- the gas-phase dissociation GeCl(OMe) → GeCl + OCH3: PBE0-D3(BJ)//ωB97X-D3(BJ) (remark: not checked against measurements) dissociation energy at 0 K 3.74 eV
- gas-phase dissociation Zn(NHtBu) → Zn + NHtBu: PBE0-D3(BJ)//ωB97X-D3(BJ) (remark: not checked against measurements) dissociation energy at 0 K 0.77 eV
- the gas-phase dissociation Hf(tBu)Cl3 → HfCl3 + tBu: r2SCAN-D4//ωB97X-D3(BJ) (remark: not checked against measurements) dissociation energy at 0 K 2.73 eV
- gas-phase dissociation Mg(NH2)(OtBu) → Mg(NH2) + OtBu: r2SCAN-D4//ωB97X-D3(BJ) (remark: not checked against measurements) dissociation energy at 0 K 3.93 eV
- gas-phase dissociation BH(NMe2)2 → BH(NMe2) + NMe2: B2GP-PLYP-D3(BJ)//ωB97X-D3(BJ) (remark: not checked against measurements) dissociation energy at 0 K 4.75 eV
- the gas-phase dissociation C6F14 → CF3CF2CFCF2CF2CF3 + F, parent molecule: perfluorohexane: ωB97M-V//ωB97X-D3(BJ) (remark: not checked against measurements) dissociation energy at 0 K 4.83 eV
- the gas-phase dissociation BCl3(PMe3) → BCl2(PMe3) + Cl: PBE0-D3(BJ)//ωB97X-D3(BJ) (remark: not checked against measurements) dissociation energy at 0 K 4.57 eV
- gas-phase dissociation HfCpCl3 → HfCpCl2 + Cl: PBE0-D3(BJ)//ωB97X-D3(BJ) (remark: not checked against measurements) dissociation energy at 0 K 4.99 eV
- gas-phase dissociation BMe2(NEt2) → BMe(NEt2) + CH3: r2SCAN-D4//ωB97X-D3(BJ) (remark: not checked against measurements) dissociation energy at 0 K 4.00 eV
- the gas-phase dissociation CF3C≡CH → CF3CC + H, parent molecule: 3,3,3-trifluoropropyne: CCSD(T)//ωB97X-D3(BJ) (remark: not checked against measurements) dissociation energy at 0 K 5.76 eV
- the gas-phase dissociation ZnCl(OMe) → Zn(OMe) + Cl: PBE0-D3(BJ)//ωB97X-D3(BJ) (remark: not checked against measurements) dissociation energy at 0 K 4.39 eV
- gas-phase dissociation SiH2(OtBu) → SiH(OtBu) + H: ωB97M-V//ωB97X-D3(BJ) (remark: not checked against measurements) dissociation energy at 0 K 2.19 eV